First-principles data

formula	space group	system	method	remark	result
Sr2Ag4SbAs3	C222	Sn(As) (8-fold site), site fraction 1/9	PBEsol	-	electronic density of states near the Fermi level (within about 0.4 eV) 0.260 states/eV per atom
L12 Ni3Ga	-	-	SCAN+rVV10	-	electronic density of states near the Fermi level (within about 0.4 eV) 0.621 states/eV per atom; spin polarization near the Fermi level -49.05 %; largest local magnetic moment (spin contribution) 0.360 μB
TiMo3S7Se	Pm	V(Mo)^{0} (next to 4 S and 2 Se), supercell of 24 atoms	TM	doubtful: the cell, or its vacuum, may be too small for this result	electronic density of states near the Fermi level (within about 0.4 eV) 0.473 states/eV per atom
TiPd5Si	P4/mmm	neutral Pd interstitial, 28-atom cell	r²SCAN+SOC	-	electronic density of states near the Fermi level (within about 0.4 eV) 0.333 states/eV per atom
CaLa2SbN	P4/mmm	V(Ca)^{0}, supercell of 30 atoms	HSE06	-	electronic density of states near the Fermi level (within about 0.4 eV) 0.450 states/eV per atom
Sr2AuCu	P2_1/m	Hf(Sr) (next to 3 Au and 4 Cu), site fraction 1/16	r²SCAN+SOC	-	electronic density of states near the Fermi level (within about 0.4 eV) 0.568 states/eV per atom
TiCoSi	P-62m	Fe(Co), site fraction 1/9	r²SCAN+rVV10	-	electronic density of states near the Fermi level (within about 0.4 eV) 0.608 states/eV per atom
Y3GeC	Cmcm	-	PBEsol	-	electronic density of states near the Fermi level (within about 0.4 eV) 0.757 states/eV per atom
T′-phase lanthanum cuprate	-	Br(O) (4-fold site), dopant: Br, 25%	PBEsol	-	electronic density of states near the Fermi level (within about 0.4 eV) 0.021 states/eV per atom
MoCu5	P2/m	-	r²SCAN	-	electronic density of states near the Fermi level (within about 0.4 eV) 0.517 states/eV per atom
Ta2W2MoRu5	P2/m	V(Ru)^{0} (next to 2 Mo, 5 Ru, 2 Ta and 4 W), supercell of 30 atoms	PBEsol	-	electronic density of states near the Fermi level (within about 0.4 eV) 0.659 states/eV per atom
anti-ThCr2Si2-type La2BiO2	-	Rh(Bi), site fraction 1/5	HSE06	-	electronic density of states near the Fermi level (within about 0.4 eV) 0.148 states/eV per atom
Ca8As5S	I-4	Sn(As) (site 2 of 2), site fraction 1/10	r²SCAN	-	electronic density of states near the Fermi level (within about 0.4 eV) 0.120 states/eV per atom
fcc iridium	-	Ir(i)^{0}, supercell of 27 atoms	r²SCAN	-	electronic density of states near the Fermi level (within about 0.4 eV) 0.910 states/eV per atom
IrCo5Al6	Cmmm	-	vdW-DF-cx	-	electronic density of states near the Fermi level (within about 0.4 eV) 0.454 states/eV per atom
TaW2S4Se2	Cm	-	r²SCAN+D3(BJ)	-	electronic density of states near the Fermi level (within about 0.4 eV) 0.281 states/eV per atom